LDA run on bcc indium finished: average DOS within approximately ±0.2 eV of the Fermi level = 0.457 states/eV per atom, avg. Fermi velocity vF = 15.18 10⁵ m/s, elastic stiffness constant C11 = 46.58 GPa, elastic stiffness constant C12 = 50.59 GPa, elastic stiffness constant C44 = 10.35 GPa